{"formula": "ZrHfO4", "sg": "No. 7", "case": "Si–N complex (SiHf–NO), polar orthorhombic phase, Hf and Zr in alternate (001) planes, charge 0, spin 1/2, on the O site with 2 Hf and 1 Zr at a mean 2.11 Å, about C1 symmetry, nucleus: O with 1 Si at 1.72 Å, 1 Hf at 2.18 Å and 1 Zr at 2.52 Å, 2.4 Å from the atom with the most spin", "xc": "PBEsol on HSE06 geometries", "remark": "this charge is never the stable one", "isotropic ¹⁷O hyperfine coupling a [MHz]": -27.7, "axial ¹⁷O hyperfine coupling b (A∥ = a + 2b) [MHz]": -16.9, "quadrupole coupling eQVzz/h of ¹⁷O [MHz]": -3.35, "net spin on the atom (in its Voronoi cell) [electrons]": 0.103}
{"formula": "breakdown of CH3OH* into CH3* and OH* on an Rh(111) surface carrying a preadsorbed O layer of 11.9 atoms per nm²", "case": "slab cell with a surface area of 1.01 nm²", "xc": "harmonic transition-state theory on optB88-vdW//rev-vdW-DF2", "remark": "the same calculation in rev-vdW-DF2 missed its lab check on clean surfaces' barriers", "log10 of the forward rate constant in s⁻¹ (200 °C)": -12.5, "log10 of the forward rate constant in s⁻¹ (300 °C)": -8.0, "log10 of the forward rate constant in s⁻¹ (400 °C)": -4.9, "log10 of the backward rate constant in s⁻¹ (300 °C, per site at unit coverages)": 0.5, "log10 of the reaction probability per collision from the gas (300 °C, if the layer doesn't block it)": -17.5}
{"formula": "α-Al2O3", "sg": "R-3c", "case": "N on O's site next to interstitial Cu, charge +1, spin 1/2, about C1 symmetry, nucleus: O with 4 Al at 1.91 to 2.08 Å and 1 Cu at 1.96 Å, 1.96 Å from the atom with the most spin", "xc": "DD-PBE0 on HSE06 geometries", "isotropic ¹⁷O hyperfine coupling a [MHz]": -32.0, "axial ¹⁷O hyperfine coupling b (A∥ = a + 2b) [MHz]": -10.4, "quadrupole coupling eQVzz/h of ¹⁷O [MHz]": 2.19, "net spin on the atom (in its Voronoi cell) [electrons]": 0.051}
{"formula": "MoO2Cl2/ZrN(100), clean surface", "case": "molecular adsorbate, areal density 0.73 nm⁻²", "xc": "r²SCAN+rVV10", "shortest bond from adsorbate Cl to surface Zr [Å]": 2.55, "shortest bond from adsorbate Mo to surface N [Å]": 2.11, "shortest bond from adsorbate O to surface Zr [Å]": 2.00, "largest change in Mo-Cl bond length on adsorption [Å]": 0.357, "largest change in Mo-O bond length on adsorption [Å]": 0.233}
{"formula": "2H-MoS2", "case": "Re–C complex (ReMo–CS), 2H polytype, at the measured lattice, charge -1, Cs symmetry, local vibrational mode: the 2nd highest of 3", "xc": "HSE06", "harmonic wavenumber [cm-1]": 606}
{"formula": "clean Pt(111)", "case": "C atom (in C2H5Zn; bonded to 2 H, C and Zn) of the adsorbed product of the step ZnEt2 → ZnEt* + Et*, adsorbed at a surface density of 0.94 × 10¹⁴ per cm²", "xc": "r²SCAN ΔSCF on r²SCAN+rVV10 geometries", "remark": "its lab check passed, but had no case like this; the program warned about the relaxation's electronic state; the product may have lower forms", "core-level C 1s binding energy (from the Fermi level, calibrated to one measured line) [eV]": 282.68}
{"formula": "Ge", "sg": "No. 227", "case": "ordered alloy with Bi substituting for 1 of 16 Ge atoms, neutral Ge15Bi supercell, space group F-43m, uniaxial tension along [111], all other stress components relaxed", "xc": "r2SCAN", "transverse strain (perpendicular to the load and to [1-10], at 1% tensile strain) [%]": -0.3, "transverse strain (perpendicular to the load and to [1-10], at 2.5% tensile strain) [%]": -0.6, "transverse strain (perpendicular to the load and to [1-10], at 5% tensile strain) [%]": -1.0, "transverse strain (perpendicular to the load and to [1-10], at 7.5% tensile strain) [%]": -1.4, "transverse strain (perpendicular to the load and to [1-10], at 10% tensile strain) [%]": -1.6, "transverse strain (perpendicular to the load and to [1-10], at 11.2% tensile strain) [%]": -1.8}
{"formula": "clean Mo(110)", "case": "band of the symmetric stretch of H bonded to B and Mo (mixed with the antisymmetric Mo-B stretch of B bonded to four Mo; antisymmetric stretch of H bonded to B and Mo; the 3rd highest in wavenumber of 3 such; one mode per cell) at the reacting site after the step BH3 → BH2* + H*, 1.1 nm² per periodic cell", "xc": "rev-vdW-DF2", "remark": "not checked against measurements; the product may have lower forms", "infrared intensity (per cell, field normal to the surface) [km/mol]": 0.0}
{"formula": "wurtzite ZnO", "case": "Pt in an interstitial position (Pt_i), in the energetically most favorable arrangement on its migration route", "xc": "r2SCAN", "remark": "a rival form or path lies close; not checked against measurements", "relaxation volume (charge +1, Fermi level at the valence band top) [Å³]": 22.1, "relaxation volume (charge +1, Fermi level at the conduction band bottom) [Å³]": 23.8}
{"formula": "free-standing monolayer 1H-MoS2 with three empty S columns encircling one ring and one adsorbed Ca atom", "case": "in its adsorbed configuration", "xc": "r²SCAN+rVV10", "remark": "this method missed its lab check", "distance from the sheet's mid-plane [Å]": 2.64}
{"formula": "cubic InAs", "sg": "No. 216", "case": "constant hydrostatic P = 4 GPa, tension ∥ [100], other σ_ij relaxed, σ and ε referenced to the state under P alone", "xc": "r2SCAN", "transverse strain (along [010], at 1% tensile strain) [%]": -0.4, "transverse strain (along [010], at 2.5% tensile strain) [%]": -1.0, "transverse strain (along [010], at 5% tensile strain) [%]": -1.9, "transverse strain (along [010], at 7.5% tensile strain) [%]": -2.7, "transverse strain (along [010], at 10% tensile strain) [%]": -3.5, "transverse strain (along [010], at 12.5% tensile strain) [%]": -4.2}
{"formula": "W(110)-(2×1) with 0.5 ML of O in threefold hollow sites", "case": "surface W atom (bonded to H, O and 10 W; 1.2 Å below the adsorbate-free surface's top heavy atom; one of 2 alike) beside the adsorbed product of the step H2 → H* + H* (H2 dissociates at a bond to H), adsorbed at a surface density of 0.88 × 10¹⁴ per cm²", "xc": "r²SCAN ΔSCF on r²SCAN+rVV10 geometries", "remark": "its lab check passed, but had no case like this; the product may have lower forms", "core-level W 4f7/2 binding energy (from the Fermi level, calibrated to one measured line) [eV]": 31.57, "core-level W 4f7/2 binding-energy shift (relative to the substrate's own line) [eV]": 0.18, "initial-state part of the W 4f7/2 shift (relative to the substrate's own line) [eV]": 0.30, "final-state (screening) part of the W 4f7/2 shift (relative to the substrate's own line) [eV]": -0.12}
{"formula": "zinc-blende GaP", "case": "Ga-site Zn (ZnGa), q = -1", "xc": "r2SCAN", "remark": "such values missed their lab check, which had only other elements; one k-point can split like atoms by about 0.3 eV", "initial-state P 2p binding-energy shift from the perfect crystal (mean over 4 atoms 2.3 Å from the defect's centre) [eV]": -0.65, "initial-state Ga 2p binding-energy shift from the perfect crystal (mean over 11 atoms 3.8 Å from the defect's centre) [eV]": -0.35}
{"formula": "amorphous GaZnO_x (Ga/Zn = 1/1)", "case": "O atom (neighbours Ga at 1.80 Å (which has 4 O), Zn at 1.98 Å (4 O), Ga at 2.02 Å (5 O)), pristine, quenched model 6, 1 eV broadening, energies calibrated against the measured ZnO peak", "xc": "r²SCAN with half a core hole", "remark": "such values missed their lab check; a learned potential made the glass", "onset of the O K-edge absorption (where the cross-section reaches 0.25 Mb) [eV]": 532.02, "centroid of the O K-edge absorption (over 528 to 548 eV) [eV]": 538.93, "peak energy of the O K-edge absorption (1st of 3 peaks) [eV]": 535.2, "peak energy of the O K-edge absorption (2nd of 3 peaks) [eV]": 537.8, "peak energy of the O K-edge absorption (3rd of 3 peaks) [eV]": 541.1}
{"formula": "hexagonal La2O3", "sg": "P-3m1", "case": "F on O's site next to N on O's site, charge 0, at a 6-fold site of O and a 4-fold site of O, Cs symmetry, atom: the defect's N, with 4 La as neighbours", "xc": "r2SCAN", "on-site force constant (stiffest axis, with all other atoms held) [eV/Å²]": 12.8, "on-site force constant (middle axis, with all other atoms held) [eV/Å²]": 11.7, "on-site force constant (softest axis, with all other atoms held) [eV/Å²]": 8.56}
{"formula": "amorphous In-Ga-Zn-O (In:Ga:Zn = 5:1:6)", "case": "O atom (neighbours Zn at 2.03 Å (which has 4 O), In at 2.14 Å (3 O), In at 2.17 Å (5 O), In at 2.21 Å (6 O); 3.26 Å from the defect) at an O vacancy with one H 2.7 Å away (charge 0; as H on metal; the missing O was bonded to 2 In and 2 Zn; the metals nearest to the vacant site are In at 2.0 Å, Zn at 2.0 Å, In at 2.2 Å, Zn at 2.7 Å and Ga at 3.6 Å)", "xc": "LAK on r²SCAN geometries", "remark": "a learned potential made the glass; this form is never the stable one in HSE06", "net s spin on the atom (in its PAW sphere) [electrons]": 0.005, "net p spin on the atom (in its PAW sphere) [electrons]": 0.047}